Calculated properties

rev-vdW-DF2 gives BH3 adsorbed on Mo(110) already carrying 6.2 I adatoms per square nanometre (A = 1.12 nm²) a d_min(B–Mo), adsorbate B to surface Mo of 2.28 Å, a d_min(H–Mo), adsorbate H to surface Mo of 1.85 Å and a longest B-H bond length in the adsorbate of 1.30 Å.